First-principles data

compound, symmetry, functional, cell volume per atom [Å^3/atom]
CaY3Al8, "R3m, no. 160", DFT (PBEsol), 20.0
SrNi2P2, "I4/mmm, no. 139", r2SCAN meta-GGA, 16.8
Cd2FeHgTe4, "Pmm2, no. 25", DFT (PBEsol), 31.9
CaTiBr5, "C2/c, no. 15", SevenNet-0 (machine-learned potential), 33.3